We ran PBEsol on GaLuB₂O₆ (space group R3̄) and found that its static dielectric constant is 12.2. When Ag2BrI3 (space group Pm) is calculated with r2SCAN+D3(BJ), the density of states within about 0.4 eV of the Fermi level is 0.547 states/eV per atom and the highest zone-centre vibration of the computed cell is 167.4 cm⁻¹. When Rb2CdO2 (space group Ibam) is calculated with LDA (remark: without LO-TO splitting), the highest zone-center phonon is 431 cm-1. When CaLuLiS3 (space group C2/m) is calculated with DD-r2SCANH+SOC, the computed smallest direct gap is 3.368 eV.